Q: What does PBEsol give for the band of the rock of CH3 bonded to C (mixed with the twist of CH2 bonded to C and Zn; 2 modes per cell) at the reacting site after the step Hf-O-H* + ZnEt2 → Hf-O-ZnEt* + C2H6 (earlier: HfCl4 binds at O-H and loses Cl as HCl, then H2O replaces the grafted group's Cl with OH, releasing HCl (three times)) on α-cristobalite SiO2(101) with 4.9 single silanols per nm² (1.6 nm² cell) (remark: not checked against measurements; another conformer than in r2SCAN+rVV10; the product may have lower forms; rough, from few k-points)?
A: The per-cell infrared absorption intensity summed over x and y in the surface plane is 180 km/mol.

Task: estimate the rev-vdW-DF2 result for the band of the C-H stretch of CH bonded to two C and Ru (the lower in wavenumber of 2 such; 2 modes per cell) at the reacting site after the step Ru(chd)(CO)3 → Ru(chd)(CO)2* + CO (chd = 1,3-cyclohexadiene) on NH2/NH-terminated β-Si3N4(0001) (6.0 NH2 nm⁻², 6.0 NH nm⁻²) (A_cell = 1.5 nm²) (remark: not checked against measurements; the product may have lower forms).
Answer: IR band intensity per simulation cell (electric field along the surface normal) 0.4 km/mol

Task: estimate the rev-vdW-DF2 result for the band of the antisymmetric B-H stretch of BH2 bonded to Si and Sn (one mode per cell) at the reacting site after the step BH3(g) → BH2* + H* (at the two atoms of one dimer (bare Si and bare Sn)) on clean, 2×1-reconstructed (001) face of silicon (A_cell = 2.4 nm²) (remark: not checked against measurements; the product may have lower forms).
Answer: IR band intensity per simulation cell (electric field along the surface normal) 0.0 km/mol